Simulation summary

With r2SCAN+rVV10, we obtain for the (112̄) facet of Ca₃MoO₆ (P2₁/c, no. 14) a surface formation energy of 1.24 J/m2.
Calculations on PaVO5 (Pbcm) with r²SCAN yield a calculated density of 6.38 g cm⁻³, a formation energy ΔEcp relative to the most competing phases of -28 meV/atom and an atomization energy per atom of 6.80 eV atom⁻¹.